Calculated properties

Au2Sb3 [R-3m] was studied in r²SCAN+rVV10, where its C11 equals 115 GPa, its C12 equals 54.1 GPa, its C13 equals 61.9 GPa, its C33 equals 98.0 GPa, its C44 equals 41.8 GPa and its C14 equals 24.4 GPa.
Sc2SnSe4 [Cmcm] was studied in r²SCAN shifted to the HSE06 gap, where its RI at 589 nm (along a) equals 3.81, its refractive index along the b axis at 589 nm equals 3.57 and its RI at 589 nm (along c) equals 3.50.
Y5SiTe4 [I4/m] was studied in r²SCAN+rVV10, where its ρλ product along the least favorable axis equals 22.2 ×10⁻¹⁶ Ω m².
Na2MgSi [P6_3/mmc] was studied in DFT (r2SCAN), where its ∂Eg/∂p equals -25.6 meV/GPa, its theoretical slope of Eg versus the natural logarithm of volume equals 0.75 eV, its theoretical dE_g^dir/d ln V equals -3.27 eV and its bulk modulus B equals 29.4 GPa.
SrZn6Ga2 [P4/mmm] was studied in DFT (r2SCAN), where its orbital-resolved DOS at EF for Sr 4d (eV⁻¹ per Sr atom) equals 0.37, its orbital-resolved DOS at EF for Zn 3d (eV⁻¹ per Zn atom) equals 0.007, its orbital-resolved DOS at EF for Ga 4s (eV⁻¹ per Ga atom) equals 0.059 and its orbital-resolved DOS at EF for Ga 4p (eV⁻¹ per Ga atom) equals 0.34.
ZnInBi [F-43m] was studied in r²SCAN+rVV10, where its lightness in the CIE L*a*b* color space equals 89, its a* (CIELAB colour) equals -6, its yellowness (b*) equals 8 and its chroma C* equals 10.
Within DFT (r2SCAN), LaCo5P2 [Immm] is found to have an optical dielectric constant (real part, 633 nm) of -3.1 and an imaginary part of the relative permittivity at 633 nm of 21.
Within r²SCAN+U shifted to the HSE06 gap, Bi2FeTiO6 [C2/c] is found to have a long-wavelength refractive index of 2.49, a high-frequency dielectric constant of 6.22, a refractive index at 589 nm of 2.66, a birefringence in the long-wavelength limit of 0.075, a birefringence at 589 nm of 0.098 and a direct absorption edge (α = 1 μm⁻¹) of 2.45 eV.
Within r²SCAN+rVV10, Rb2NaIrBr6 [P-3m1] is found to have an electron effective mass mn* (density of states) of 3.0 m0, an effective density of states at the conduction band edge at 300 K of 1.3e+20 cm⁻³, an energy separation between the two lowest conduction bands of 0.49 eV, a mh of 3.6 m0, an effective hole mass for density of states calculations of 6.1 m0 and a hole effective density of states (Nv) at 300 K of 3.8e+20 cm⁻³.
Ba2PdPt3Al4 [P-4m2] was studied in DFT (r2SCAN), where its hyperbolic bandwidth equals 0.00 eV and its average interband ε₂ between 800 and 2500 nm equals 37.
Within DFT (r2SCAN), TiMnCu4Zn2 [P4/mmm] is found to have an average Bader volume per Ti atom of 10.1 Å^3, an average Bader volume per Mn atom of 11.6 Å^3, an average Bader volume per Cu atom of 14.0 Å^3 and an average Bader volume per Zn atom of 13.1 Å^3.
Within r²SCAN+rVV10, Ba2SnS4 [P2_1/m] is found to have a formation energy from the elements of -1.7 eV per atom.